Computed values

amorphous Si2N2O with 1.7 NH2, 3.4 OH and 3.4 NH per nm², after adsorbing 3.4 HCl per nm², 1.18 nm² surface cell / r2SCAN+rVV10 (remark: a rebuilt layer, which a real surface needn't reach; from a provisional projection; one patch of a glass that a learned potential made; the starting surface has a lower form) / mean ICOHP of the intact back bonds to N, O before the modification (surface Si bonded to 2 Cl of the added atoms): -8.08 eV / mean ICOHP of the intact back bonds to N, O after the modification (surface Si bonded to 2 Cl of the added atoms): -8.39 eV